First-principles data

Compound & Space group & Case & Theory & Tensile surface stress averaged over directions [N/m] \\
\hline
(111)-oriented CaRh$_2$B$_2$ surface & No. 70 & Ca termination above B & r2SCAN & 1.3 \\
(101)-oriented LaPd$_4$Pt$_2$ surface & No. 139 & a half layer of La termination above Pt & r2SCAN & 1.8 \\
(001)-oriented Ba$_2$Nb$_6$O$_{15}$(TeO$_3$)$_2$ surface & No. 12 & a half layer of O termination above Ba & r2SCAN & -1.1 \\
(001)-oriented ZrSb surface & No. 63 & Sb termination above Zr & r2SCAN & 2.4 \\
(10-1)-oriented ordered NiGe$_{0.75}$Si$_{0.25}$ surface & No. 11 & Ge termination above Ni & r2SCAN & 2.1 \\
(010)-oriented baddeleyite-type TiO$_2$ surface & No. 14 & a half layer of O termination above O & r2SCAN & 0.5 \\
(010)-oriented C49 HfSi$_2$ surface & No. 63 & Si termination above Hf & r2SCAN & 0.7 \\
(101)-oriented chalcopyrite-ordered In$_{0.5}$Ga$_{0.5}$As surface & - & a half layer of As termination above In & r²SCAN+rVV10 & 1.6 \\
(10-11)-oriented MnPd$_5$ surface & No. 189 & a half layer of Mn termination above Pd & r2SCAN & 1.4 \\
PtTi4S8 & C2/m & (31-2) surface, ending in half a plane of Pt over 2 S & r2SCAN & 0.2 \\
(112)-oriented double perovskite Sr$_2$CuOsO$_6$ surface & - & a half layer of O termination above O & r2SCAN & 0.5 \\
Hf2MnCo & P4/mmm & (102) surface, ending in Hf2MnCo over Hf2MnCo & r2SCAN & 1.0 \\